Simulation summary

- amorphous In-Ga-Zn oxide (In:Ga:Zn = 5:1:3), O atom (neighbours Zn at 1.92 Å (which has 4 O), In at 2.12 Å (6 O), In at 2.17 Å (6 O); 2.61 Å from the defect) at interstitial H (charge -1; as H on metal; nearest metals Zn at 1.7 Å, In at 1.7 Å, Zn at 2.5 Å, In at 3.1 Å and In at 3.3 Å): LAK ΔSCF on r²SCAN geometries (remark: not checked against measurements; a learned potential made the glass; usually not the lowest form at this charge; without the cell's charged background, about 0.2 eV higher per unit of positive charge) O 1s binding energy relative to the average for oxygen in the defect-free film -0.94 eV
- Mo(110) slab with a p(2×1) array of O adatoms in threefold-coordinated hollows (½ monolayer), C atom (bonded to 2 H, O and C) of intact adsorbed EtOH, adsorbed at a surface density of 0.89 × 10¹⁴ per cm²: PBEsol ΔSCF on r²SCAN+rVV10 geometries C 1s BE (vs. EF, one-point calibration to experiment) 286.72 eV
- gaseous SF2Cl, name: chlorodifluorosulfur: PBE0-D3(BJ)//ωB97X-D3(BJ) (remark: not checked against measurements) vertical ionisation energy (VIE) 10.36 eV, electron affinity at the fixed neutral geometry 2.17 eV, vertical photodetachment energy of the anion 3.82 eV
- diamond-cubic Ge (Fd-3m, No. 227), oxygen substitutional, ground-state configuration in each charge state: HSE06 defect level E(0/-1) − Ev, hydrostatic strain with ΔV/V₀ = -1.5% 0.346 eV, defect level E(0/-1) − Ev, hydrostatic strain with ΔV/V₀ = +1.5% 0.305 eV, (0/-1) transition level above the valence band maximum under -2% biaxial (001) in-plane strain, for the lowest-energy orientation 0.354 eV, (0/-1) transition level above the valence band maximum under +2% biaxial (001) in-plane strain, for the lowest-energy orientation 0.145 eV, thermodynamic transition level (0/-1) relative to the valence band maximum, uniaxial stress along [110] giving -1% strain, energetically preferred orientation 0.260 eV, thermodynamic transition level (0/-1) relative to the valence band maximum, uniaxial stress along [110] giving +1% strain, energetically preferred orientation 0.280 eV
- a-Al₂O₃ (7.2 OH/nm²), reaction [CH3O3S]* + MoO2Cl2 → Cl* + [CH3O3S]MoO2Cl at a full inhibitor layer of methanesulfonic acid (bound by MeSO3H + OH* → CH3SO3* + H2O; 3.6 per nm²), less one molecule per cell,, 1.11 nm² slab cell, gas phase at 10 Pa: transition-state theory on HSE06-D3(BJ)//r²SCAN+rVV10 (remark: not checked against measurements; one patch of a glass that a learned potential made; the slab has a lower form; with estimated vibrations) log10 of the surface reaction rate constant relative to the adsorbed state, k in s⁻¹, T = 400 °C -0.7
- a-Si₃N₄ with 4.3 NH₂/nm² and 4.3 NH/nm², tetrakis(dimethylamido)hafnium adsorbed on a full inhibitor layer of hexafluoroacetylacetone (enol) (bound by Hhfac + NH2* → C5HO2F6* + NH3; 1.7 per nm²), less one molecule per cell,, 1.16 nm² slab cell, gas phase at 10 Pa: transition-state theory on optB88-vdW//r²SCAN+rVV10 (remark: not checked against measurements; one patch of a glass that a learned potential made; the slab has a lower form; with estimated vibrations) log10(equilibrium coverage) of the molecularly adsorbed species at 250 °C, as a fraction of sites and with reactions neglected -3.4
- ferroelectric o-phase (Pca21) Hf₀.₅Zr₀.₅O₂ (001) layer between two grounded W (110) contacts, 8 cation planes thick, ordered alloy, bcc W strained to fit the film, abrupt single-domain model, polarization counted from cubic fluorite, with 1 O removed for each outermost cation at its top interface, polarized away from the top interface: LDA on r²SCAN+rVV10 geometries (remark: not checked against measurements; includes any change in the interface's reconstruction) uncorrected energy cost of removing oxygen from the stoichiometric interface, with O₂ at 0 K as reference 4.71 eV per O removed
- a-InGaZnO (In:Ga:Zn = 3:2:1), 24 Ga atoms, no defects, quench #2: r²SCAN with semicore states (remark: such values missed their lab check; a learned potential made the glass) overall mean magnitude of the ⁷¹Ga NMR quadrupolar coupling C_Q 18.6 MHz, average absolute nuclear quadrupole coupling constant (C_Q) of ⁷¹Ga for the 16 sites with 4-fold oxygen coordination 21.0 MHz, average absolute nuclear quadrupole coupling constant (C_Q) of ⁷¹Ga for the 6 sites with 5-fold oxygen coordination 15.8 MHz
- dissociation of adsorbed SiH₃SiH₂ into adsorbed SiH₃ and SiH₂ on the Si-terminated (112) surface of tetragonal MoSi₂: optB88-vdW//rev-vdW-DF2 (remark: not checked against measurements) surface reaction energy ΔE, each adsorbate in its own cell -0.42 eV
- wurtzite ZnO (P6₃mc, No. 186), tantalum substitutional on zinc, 1E20 defects/cc, defect charge +3, free-carrier scattering off: r²SCAN + T-matrix and Boltzmann transport (remark: this method missed its lab check on dopants that give free carriers; the defect's scattering is probably a little low) average phonon-defect scattering rate at 1.5 THz due to force-constant changes only 100 ns⁻¹, average phonon-defect scattering rate at 2 THz due to force-constant changes only 48 ns⁻¹, average phonon-defect scattering rate at 3 THz due to force-constant changes only 110 ns⁻¹, average phonon-defect scattering rate at 4 THz due to force-constant changes only 100 ns⁻¹
- Pd₂Si (P-62m, No. 189), palladium-on-silicon antisite, 2-fold Wyckoff position with site symmetry -6.., lowest-energy such configuration found: PBEsol + dilute-defect thermodynamics with r²SCAN vibrations (remark: not checked against measurements; the vibrations may not be converged with the k-points; the crystal distorts easily, so it may depend on the cell; may be far off, as the crystal is nearly unstable) log10 of the equilibrium defect site fraction (per lattice site) at 400 °C, on-stoichiometry -14.3, log₁₀ of the thermal-equilibrium defect concentration per lattice site at 400 °C for an 0.2 at.% Pd excess -3.2, log₁₀ of the thermal-equilibrium defect concentration per lattice site at 400 °C for an 0.2 at.% Si excess -25.5
- TS geometry for migration of atomic fluorine into the CoSi₂(111) surface terminated by Si, the most weakly bound atom of an adsorbed layer of 10.1 F atoms/nm² (5 per cell), with the others left on the surface, between its most stable site up to 2.58 Å deep and that 2.58 to 5.16 Å deep: rev-vdW-DF2 vibrational wavenumber of F in the frozen host (lower of two modes normal to the path) 263 cm⁻¹, frozen-host vibration frequency of the fluorine atom for the harder of its two modes transverse to the path 512 cm⁻¹
- quartz (SiO₂) (P3₂21, No. 154), pair made of a carbon substitutional on oxygen and a germanium substitutional on silicon, net charge 0, spin quantum number 1, approx. C1 local symmetry: DD-PBE0 on HSE06 geometries total spin-up minus spin-down population of the C atoms 1.75 electrons, total spin-up minus spin-down population of the Ge atoms 0.03 electrons, total spin-up minus spin-down population of the O atoms 0.17 electrons, total spin-up minus spin-down population of the Si atoms 0.04 electrons
- a-InGaZnO (In:Ga:Zn = 1:2:1), O atom (neighbours Ga at 1.83 Å (which has 4 O), Zn at 1.95 Å (4 O), In at 2.21 Å (6 O), Zn at 2.26 Å (4 O); 2.95 Å from the defect) at an O vacancy (charge 0; the missing O was bonded to 1 In, 1 Ga and 1 Zn; nearest metals Ga at 1.6 Å, Zn at 1.8 Å, In at 2.0 Å, Zn at 3.4 Å and Ga at 3.5 Å): LAK on r²SCAN geometries (remark: such values missed their lab check; a learned potential made the glass) ¹⁷O C_Q 2.32 MHz, electric field gradient asymmetry parameter 0.83
- WN (Pm-3m, No. 221), Si impurity, chemical potentials bounded by the elemental phases or spontaneous vacancy formation, competing compounds not considered: r2SCAN (remark: not checked against measurements; this route is in doubt) activation energy for interstitial diffusion at equilibrium under W-rich conditions, referenced to the most stable site 7.11 eV, activation energy for interstitial diffusion at equilibrium under N-rich conditions, referenced to the most stable site 7.11 eV
- O₂ adspecies on the Si termination of Mo₃Si(110): rev-vdW-DF2 (remark: this method missed its lab check on binding energies) ΔG_ads (harmonic approximation, 200 °C, 10 Pa) -1.30 eV, ΔG_ads (harmonic approximation, 300 °C, 10 Pa) -1.06 eV, ΔG_ads (harmonic approximation, 400 °C, 10 Pa) -0.81 eV
- low-density non-crystalline InGaZnO₄ (mass density 4.75 g/cm³), In atom (with a share of the trapped electrons; neighbours O at 2.06, 2.08 and 2.15 Å; nearest metal In at 2.77 Å; 2.06 Å from the defect) at an O vacancy holding one H (charge -1; as H on metal; the missing O was bonded to 2 In and 1 Zn; nearest metals In at 2.1 Å, In at 2.1 Å, Zn at 2.2 Å, Zn at 2.7 Å and Zn at 3.6 Å): HSE06 ΔSCF on r²SCAN geometries (remark: not checked against measurements; a learned potential made the glass; metals trap two of the electrons, and in HSE06 such forms are almost never as stable as charge +1; without the cell's charged background, about 0.2 eV higher per unit of positive charge) In 3d binding energy relative to the average for indium in the defect-free film -0.10 eV
- HfCp2Me2 adsorbed on bare θ-TaN(0001), ending in Ta, coverage 1.12 per nm², intact: r²SCAN+rVV10 (remark: this method missed its lab check; partly dissociated, with a bond stretched by over 18%; the surface is metastable, as it has a lower form; at best metastable, as a reacted form is lower in r2SCAN+rVV10) E_slab+ads − E_slab − E_ads,free -3.14 eV
- CaF2 (Fm-3m), O on F's site next to interstitial H, charge 0, atom: O with 1 H at 0.97 Å, 4 Ca at 2.40 Å and 6 F at 2.69 to 2.82 Å, part of the defect: HSE06 ΔSCF on r²SCAN geometries (remark: such values missed their lab check) ΔEB(O 1s) relative to O_F (q = -1) 4.10 eV
- the gas-phase dissociative electron attachment e⁻ + Rh(hfac)(C2H4)2 → Rh(hfac)(C2H4)⁻ + C2H4, hfac: hexafluoroacetylacetonato: r²SCAN-D4//ωB97X-D3(BJ) (remark: not checked against measurements) 0 K thermochemical limit for the reaction -0.03 eV
- cyclo[C(CHCH₃)CHCHCHCH] surface species on nickel (111): optB88-vdW//rev-vdW-DF2 (remark: the same calculation in rev-vdW-DF2 missed its lab check on binding energies) ΔG_ads (harmonic approximation, 200 °C, 10 Pa) -1.30 eV, ΔG_ads (harmonic approximation, 300 °C, 10 Pa) -1.00 eV, ΔG_ads (harmonic approximation, 400 °C, 10 Pa) -0.71 eV
- non-crystalline Ga₂O₃, Ga atom (neighbours O at 1.78, 1.88 and 1.93 Å; nearest metal Ga at 2.97 Å; 1.7 Å from the defect) with the most spin in its sphere at an O vacancy (charge +1; the missing O was bonded to 4 Ga; nearest metals Ga at 1.7 Å, Ga at 2.1 Å, Ga at 2.2 Å, Ga at 2.3 Å and Ga at 3.3 Å): HSE06 on r²SCAN geometries (remark: a learned potential made the glass; this form is never the stable one in HSE06) s-orbital spin population in the atom's PAW sphere 0.139 electrons, p component of the local spin magnetization in the PAW sphere 0.126 electrons, d-orbital spin population in the atom's PAW sphere 0.006 electrons
- Bi₂PdO₄ (I4cm, No. 108), DFT-r2SCAN optimised crystal structure: LAK + Boltzmann transport with a constant mean free path (remark: not checked against measurements; it has a gap, or nearly one, in some functional, so may be no metal) three-axis average of the transverse orbital MR at a field-mean free path product of 100 T nm 0.72 %, three-axis average of the transverse orbital MR at a field-mean free path product of 1000 T nm 49 %, longitudinal orbital MR (three-axis average, field × mean free path = 100 T nm) 0.095 %, longitudinal orbital MR (three-axis average, field × mean free path = 1000 T nm) 1.5 %
- monoclinic ZrO₂, pair made of an aluminum substitutional on zirconium and a fluorine substitutional on oxygen, charge state 0, at the O site coordinated by 3 Zr at 2.05–2.16 Å: r2SCAN (remark: such values missed their lab check) O 1s binding energy shift relative to defect-free bulk in the initial-state approximation (single atom 2.0 Å from the defect centre) -0.16 eV, O 1s binding energy shift relative to defect-free bulk in the initial-state approximation (single atom 2.1 Å from the defect centre) -0.25 eV, O 1s binding energy shift relative to defect-free bulk in the initial-state approximation (single atom 2.3 Å from the defect centre) -0.30 eV, initial-state ΔEB(O 1s), defective minus perfect crystal, for a single atom 2.5 Å from the defect centre (lower signed value of 2 site types there) -0.53 eV, initial-state O 1s core-level shift (CLS, binding-energy scale) from pristine bulk for one atom in the shell 2.5 Å from the defect center, higher in value of the shell's 2 site classes -0.25 eV, O 1s binding energy shift relative to defect-free bulk in the initial-state approximation (single atom 3.0 Å from the defect centre) -0.01 eV